{"compound": "SO2Cl2", "space_group": "Fdd2", "system": "at 2 GPa", "method": "HSE06+BSE", "electron–hole binding energy of the lowest direct excitonic state [eV]": 2.623, "lowest optically allowed excitonic transition energy [eV]": 5.011, "refractive index at λ = 589 nm from the Bethe–Salpeter equation": 1.798}